formula & space group & case & method & adsorption energy E$_{ads}$ of Cl at the HSE06 level [eV] \\
\hline
trigonal Ti$_{3}$NbAl$_{2}$ & No. 164 & (11$\bar{2}$0) surface & the study of adsorption in HSE06 (starting from r2SCAN's structures) & -2.642 \\
monoclinic Ti$_{2}$NbC$_{2}$ & No. 15 & (10$\bar{1}$) surface & the study of adsorption in HSE06 (starting from r2SCAN's structures) & -2.678 \\
LiMg6Ga & Amm2 & (001) surface & the study of adsorption in HSE06 (starting from r2SCAN's structures) & -1.879 \\
AlTi2V2N3 & P63/mmc & (0001) surface & the study of adsorption in HSE06 (starting from r2SCAN's structures) & -2.73 \\